{"compound": "carbon substituted for silicon near the interface of SiO2 with the (1-100) face of 4H-SiC", "system": "5.6 Å into the 4H-SiC from interface 2, at a site bonded to 4 C", "method": "HISS", "remark": "one site in one model; shallow levels aren't counted", "energetically favoured defect charge q throughout the energy gap of 4H-SiC [e]": 0.00}